{"compound": "N_O in low-density a-InGaZnO4 (4.75 g/cm³)", "system": "nearest neighbors of the original O atom: Ga (1.88 Å), Zn (2.01 Å), In (2.26 Å), In (2.45 Å), E_F = E_C, vs. ½N2 and ½O2", "method": "HISS", "remark": "a learned potential made the glass; not checked against measurements, and a related check on crystals missed; one site in one model", "formation energy (charge +1) [eV]": 5.31, "formation energy (charge -1) [eV]": 3.33}
{"compound": "V_O in a-In-Ga-Zn-O (In:Ga:Zn = 3:1:2)", "system": "mean across sites, E_F at CBM, reservoir ½O2", "method": "HSE06 (relaxed in HSE06)", "remark": "a learned potential made the glass; not checked against measurements", "formation energy (charge +2) [eV]": 2.66}